When TaInS$_2$ [P$\bar{6}$m2, #187] (uniaxially strained by +1.2% along [0001]) is calculated with hybrid DFT (HSE06), the V/N is 21.0 Å^3/atom.